- BiCrGeO5 (P-1): r²SCAN+U electrons per atom (filled shells, Ge 4s) 0.5, band centre from the valence band top (filled shells, Ge 4s) -8.23 eV, electrons per atom (filled shells, Ge 4p) 1.0, band centre from the valence band top (filled shells, Ge 4p) -5.38 eV, electrons per atom (filled shells, O 2p) 5.0, band centre from the valence band top (filled shells, O 2p) -3.63 eV
- NaAmW2O8 (I-4): DFT-r2SCAN site moments (Am) 5.51 μB
- C12H10B2N2O2 (P21/c): r²SCAN+rVV10 volume 9.5 Å³/atom
- TiFeCuAl (F-43m): DFT-r2SCAN mean Bader charge (Ti) 1.30 e, mean Bader charge (Fe) -1.34 e, mean Bader charge (Cu) -1.25 e, mean Bader charge (Al) 1.30 e
- La2NiPdGe2 (P-6m2): DFT-r2SCAN quadrupole coupling size (Ni) 12.6 MHz, highest NQR line (Ni) 6.30 MHz, field gradient Vzz (Pd) 10.1 ×10²¹ V/m², field gradient's asymmetry (Pd) 0.00, quadrupole coupling size (Pd) 161 MHz, highest NQR line (Pd) 48.3 MHz
- meridianiite (MgSO4·11H2O): r²SCAN+rVV10 nearest neighbours (H–O) 0.97 Å, nearest neighbours (S–O) 1.47 Å, nearest neighbours (Mg–O) 2.04 Å
- C13H9N3O (Cc): r²SCAN+rVV10 electrons per atom (filled shells, N 2p) 3.3, band centre from the valence band top (filled shells, N 2p) -4.13 eV
- Hf2Zr4In3C3 (C2/c): DFT-r2SCAN nearest neighbours (Hf–C) 2.26 Å, nearest neighbours (Zr–C) 2.30 Å, nearest neighbours (Hf–In) 3.16 Å
- InGaTe (P3m1): r²SCAN+rVV10 (remark: metallic, and in good metals electrons carry most of the heat) bulk over shear modulus 1.68, longitudinal sound speed 3.15 km/s, transverse sound speed 1.81 km/s, mean sound speed 2.01 km/s, Debye temperature 200 K, minimum lattice thermal conductivity 0.42 W/(m K)
- CdCo2F6 (P-31m): DFT-HSE06 sizes of the largest moments within atomic spheres (Co) 2.66 μB
- Si(NH2)2F2 (C2/m): r²SCAN+rVV10 nearest neighbours (N–H) 1.02 Å, nearest neighbours (Si–F) 1.70 Å
- Sr3CaMn2Ti2O12 (Cmm2): r²SCAN+U electrons per atom (filled shells, Mn 3d) 4.8, band centre from the valence band top (filled shells, Mn 3d) -4.36 eV, electrons per atom (filled shells, Ti 3d) 2.0, band centre from the valence band top (filled shells, Ti 3d) -3.56 eV, electrons per atom (filled shells, O 2p) 5.1, band centre from the valence band top (filled shells, O 2p) -2.49 eV
- Pt2InSn (Pmmn): DFT-r2SCAN permittivity at 633 nm (ε1) -9.7, permittivity at 633 nm (ε2) 10
- Na2Lu(CO3)2F (C2/c): DFT-r2SCAN hole mass (along b) 24 m_e
- Pb2GeSbS5 (Cmc21): r²SCAN+rVV10 electrons per atom (filled shells, Pb 6s) 2.0, band centre from the Fermi level (filled shells, Pb 6s) -8.41 eV, electrons per atom (filled shells, Pb 6p) 1.5, electrons per atom (filled shells, Ge 4s) 1.4, band centre from the Fermi level (filled shells, Ge 4s) -9.59 eV, electrons per atom (filled shells, Ge 4p) 2.2
- Mg2Zn5Ga3 (Ibam): DFT-r2SCAN colour CIELAB (L*) 86, colour CIELAB (a*) 1, colour CIELAB (b*) 0.00, colour CIELAB (C*) 1
- Cs2LiAgSe2 (Ibam): r²SCAN+rVV10 mean Bader basin volume (Cs) 37.0 Å³, mean Bader basin volume (Li) 3.9 Å³, mean Bader basin volume (Ag) 20.9 Å³, mean Bader basin volume (Se) 37.6 Å³
- CdBeSe2 (Pna2_1): r²SCAN shifted to the HSE06 gap onset of direct absorption at 1 per μm 2.89 eV, calculated onset above band gap 0.07 eV, onset of direct absorption at 10 per μm 3.90 eV, direct absorption at 589 nm 0.00 per μm, efficiency of an ideal solar cell 0.5 μm thick by direct absorption 5.8 %
- Pb2HgNpO8 (Cmmm): r²SCAN shifted to the HSE06 gap refractive index at 589 nm (along a) 2.96, refractive index at 589 nm (along b) 2.45, refractive index at 589 nm (along c) 2.67
- Er(SO4)(OH) (P2_1/c): DFT-r2SCAN electron density of states mass 1.1 m_e, effective density of conduction states at 300 K 2.7e+19 per cm³, distance to the next conduction band 0.11 eV, hole mass 7.6 m_e, hole density of states mass 6.1 m_e, effective density of valence states at 300 K 3.8e+20 per cm³
- Ca2ScIrO6 (C2/m): DFT-r2SCAN resistivity times mean free path along worst axis 42.5 ×10⁻¹⁶ Ω m², spin polarisation of current -100 %
- TiNi9Al2 (P4/mmm): DFT-r2SCAN interband ε2 (0.5 eV) 32, interband ε2 (0.75 eV) 45, interband ε2 (1 eV) 46, interband ε2 (1.25 eV) 59, interband ε2 (1.5 eV) 57, interband ε2 (2 eV) 31
- Zn5Al2 (P4/mbm): DFT-r2SCAN unscreened plasma energy of free electrons 7.72 eV, least unscreened plasma energy over polarisations 6.35 eV, lowest plasmon 13.14 eV, plasmonic quality −ε1/ε2 at 633 nm 1.5, sunlight absorbed by an opaque piece 15 %, daylight through a 10 nm film 11 %
- TlSrYCl6 (P-31c): r²SCAN+rVV10 hole mass (in the ab plane) 0.95 m_e, hole mass (along c) 1.0 m_e